DFT-PBEsol run on ordered LaAs0.5Sb0.5(110) slab in P4/mmm, 15.7 Å thick film finished: work function = 3.90 eV
DFT (LDA) run on UPdGa(10-10) slab in P-62m, 11.7 Å thick film finished: work function = 3.56 eV
DFT-HSE06 run on Co5Pd3 in P3m1, (11-20) surface, 3.9 Å film (remark: doubtful: the run may have ended in a false, metastable or unconverged electronic or spin state) finished: work function = 4.38 eV
HSE12s run on SrMg4Ag2(001) slab in P42/mnm, 11.4 Å thick film finished: work function = 3.51 eV
DFT (LDA) run on TiTaSn, (001) film, about 7 Å thick, with Sb for the outermost Sn finished: work function = 3.50 eV
optPBE-vdW run on SrMgGe(100) slab in Pnma, 7.8 Å thick film finished: work function = 3.51 eV
DFT-PBEsol run on Hf2Ni2Zn3(001) slab in C2/m, 11.6 Å thick film finished: work function = 4.18 eV
DFT-PBEsol run on Pt2AuCu(11-20) slab in P63/mmc, 5.5 Å thick film finished: work function = 5.32 eV
DFT-HSE06 run on ordered AlAs0.5Sb0.5(010) slab in R-3m, 5.7 Å thick film finished: work function = 3.97 eV
DFT-r2SCAN run on Ba2PtSi in Amm2, (010) surface, 7.5 Å film finished: work function = 3.05 eV
DFT-PBEsol run on Ir2CoZn, (100) thin film, about 9 Å thick, with nickel in place of the outermost cobalt finished: work function = 5.21 eV
PBEsol+SOC run on Fe3Sn(10-10) slab in P63/mmc, 4.6 Å thick film finished: work function = 4.57 eV